Computed values

Formula, Space group, Case, Theory, Result
Sn3GeSi2, I-4m2, -, r2SCAN+rVV10, volume 27.6 Å³/atom
sudovikovite (platinum(IV) selenide), -, "bismuth substituting for platinum (Bi_Pt), 1 in every 9 substituted", r2SCAN+D3(BJ), density of states within about 0.4 eV of the Fermi level 0.174 states/eV per atom